Calculated properties

[HSEsol] Y-124 (Y-124): bulk elastic modulus = 124 GPa; vs expt.: bulk modulus = 112 GPa (powder, fitted with B' = 8, high-pressure X-ray diffraction)